Within DFT-HSE06, In incorporated on the Hf sublattice paired with Lu incorporated on the Hf sublattice in monoclinic hafnium(IV) oxide (P21/c, no. 14) is found to have a metastable double acceptor level (-/2-) above Ev of 0.85 eV and a metastable double acceptor level (-/2-) below Ec of 4.83 eV.